{"compound": "SiO2(101) (α-cristobalite, 4.9 single silanols/nm²)", "system": "band of the bend of OH bonded to Si (2 modes per cell) at the reacting site before the step O-HfI3* + NH3 → O-HfI2(NH2)* + HI (earlier: HfI4 binds at O-H and loses I as HI), 1.6 nm² supercell", "method": "rev-vdW-DF2", "remark": "such values missed their lab check in r2SCAN+rVV10", "intensity-weighted centroid of the harmonic frequencies [cm^-1]": 868}